First-principles data

formula & method & remark & result \\
\hline
largely disordered Cr$_3$Zr/ZrO$_2$ & DFT (r2SCAN) & a learned potential made the glass & work function of the metal surface exposed by separating the interface 3.655 eV; rigid work of separation 4.162 J m⁻² \\
PtRe on amorphous ZrO2 & DFT (r2SCAN) & a learned potential made the glass & work function of the metal surface exposed by separating the interface 4.807 eV; rigid work of separation 2.010 J m⁻² \\
crystalline Mo$_3$Pt/HfO$_2$ & DFT (r2SCAN) & a learned potential made the glass & work function of the metal surface exposed by separating the interface 4.089 eV; rigid work of separation 3.017 J m⁻² \\
crystalline AuMo/ZrO$_2$, with 4.5 O/nm² at the interface & DFT (r2SCAN) & a learned potential made the glass & work function of the metal surface exposed by separating the interface 5.835 eV; rigid work of separation 2.300 J m⁻² \\
crystalline Ta3HfC4 on amorphous HfO2 & DFT (r2SCAN) & a learned potential made the glass & work function of the metal surface exposed by separating the interface 3.343 eV; rigid work of separation 2.078 J m⁻² \\
crystalline Al3Nb on amorphous HfO2 with 4.5 O/nm² between them & DFT (r2SCAN) & a learned potential made the glass & work function of the metal surface exposed by separating the interface 4.824 eV; rigid work of separation 3.633 J m⁻² \\
crystalline Ti$_3$ZrN$_4$/HfO$_2$ & DFT (r2SCAN) & a learned potential made the glass & work function of the metal surface exposed by separating the interface 2.513 eV; rigid work of separation 1.810 J m⁻² \\
largely disordered Ca/HfSiO$_4$, with 2 O/nm² at the interface & DFT (r2SCAN) & a learned potential made the glass & work function of the metal surface exposed by separating the interface 2.838 eV; rigid work of separation 2.999 J m⁻² \\
crystalline PtV on amorphous HfO2 with 7 O/nm² between them & DFT (r2SCAN) & a learned potential made the glass & work function of the metal surface exposed by separating the interface 5.830 eV; rigid work of separation 2.886 J m⁻² \\
Fe3Al on amorphous Al2O3 & DFT (r2SCAN) & a learned potential made the glass & work function of the metal surface exposed by separating the interface 4.209 eV; rigid work of separation 2.016 J m⁻² \\
Ir$_3$Ta/HfSiO$_4$ & DFT (r2SCAN) & a learned potential made the glass & work function of the metal surface exposed by separating the interface 4.598 eV; rigid work of separation 1.699 J m⁻² \\
crystalline Ru3Zr on amorphous Al2O3 with 7 O/nm² between them & DFT (r2SCAN) & a learned potential made the glass & work function of the metal surface exposed by separating the interface 4.167 eV; rigid work of separation 2.987 J m⁻² \\
Mn3Zr on amorphous Al2O3 & DFT (r2SCAN) & a learned potential made the glass & work function of the metal surface exposed by separating the interface 3.416 eV; rigid work of separation 2.765 J m⁻² \\
crystalline HfAlN$_2$/Al$_2$O$_3$, with 7 O/nm² at the interface & DFT (r2SCAN) & a learned potential made the glass & work function of the metal surface exposed by separating the interface 5.831 eV \\
crystalline Nb3Ta on amorphous HfSiO4 with 7 O/nm² between them & DFT (r2SCAN) & a learned potential made the glass & work function of the metal surface exposed by separating the interface 4.757 eV; rigid work of separation 1.399 J m⁻² \\
ZnSi on amorphous HfO2 & DFT (r2SCAN) & a learned potential made the glass & work function of the metal surface exposed by separating the interface 4.383 eV; rigid work of separation 1.406 J m⁻² \\
crystalline Ni$_3$Rh/ZrO$_2$, with 4.5 O/nm² at the interface & DFT (r2SCAN) & a learned potential made the glass & work function of the metal surface exposed by separating the interface 5.869 eV; rigid work of separation 2.058 J m⁻² \\
PbTa/Al$_2$O$_3$ & DFT (r2SCAN) & a learned potential made the glass & work function of the metal surface exposed by separating the interface 4.160 eV; rigid work of separation 0.232 J m⁻² \\
crystalline NbZrC2 on amorphous HfO2 with 4.5 O/nm² between them & DFT (r2SCAN) & a learned potential made the glass & work function of the metal surface exposed by separating the interface 4.692 eV \\
PdTi/Al$_2$O$_3$ & DFT (r2SCAN) & a learned potential made the glass & work function of the metal surface exposed by separating the interface 3.762 eV; rigid work of separation 2.314 J m⁻² \\
crystalline Ta$_3$YN$_4$/Al$_2$O$_3$, with 7 O/nm² at the interface & DFT (r2SCAN) & a learned potential made the glass & work function of the metal surface exposed by separating the interface 4.179 eV \\
Ga$_3$Zr/HfO$_2$ & DFT (r2SCAN) & a learned potential made the glass & work function of the metal surface exposed by separating the interface 4.057 eV; rigid work of separation 1.111 J m⁻² \\
largely disordered PtTi/HfSiO$_4$, with 2 O/nm² at the interface & DFT (r2SCAN) & a learned potential made the glass & work function of the metal surface exposed by separating the interface 3.881 eV; rigid work of separation 2.506 J m⁻² \\
In3Be on amorphous Al2O3 & DFT (r2SCAN) & a learned potential made the glass & work function of the metal surface exposed by separating the interface 3.982 eV; rigid work of separation 0.726 J m⁻² \\
largely disordered CdPt/ZrO$_2$, with 4.5 O/nm² at the interface & DFT (r2SCAN) & a learned potential made the glass & work function of the metal surface exposed by separating the interface 5.231 eV \\
crystalline HfN/ZrO$_2$ & DFT (r2SCAN) & a learned potential made the glass & work function of the metal surface exposed by separating the interface 2.803 eV; rigid work of separation 3.304 J m⁻² \\
Ga$_3$Ir/ZrO$_2$ & DFT (r2SCAN) & a learned potential made the glass & work function of the metal surface exposed by separating the interface 4.179 eV; rigid work of separation 0.823 J m⁻² \\
AgTi/HfO$_2$ & DFT (r2SCAN) & a learned potential made the glass & work function of the metal surface exposed by separating the interface 3.630 eV; rigid work of separation 2.192 J m⁻² \\
crystalline TaTi/HfO$_2$, with 7 O/nm² at the interface & DFT (r2SCAN) & a learned potential made the glass & work function of the metal surface exposed by separating the interface 4.175 eV; rigid work of separation 2.089 J m⁻² \\
largely disordered PtSc on amorphous Al2O3 with 2 O/nm² between them & DFT (r2SCAN) & a learned potential made the glass & work function of the metal surface exposed by separating the interface 3.390 eV; rigid work of separation 3.715 J m⁻² \\
Pt3Ca on amorphous ZrO2 & DFT (r2SCAN) & a learned potential made the glass & work function of the metal surface exposed by separating the interface 2.845 eV; rigid work of separation 2.387 J m⁻² \\
Ba3Cr on amorphous HfO2 & DFT (r2SCAN) & a learned potential made the glass & work function of the metal surface exposed by separating the interface 2.428 eV \\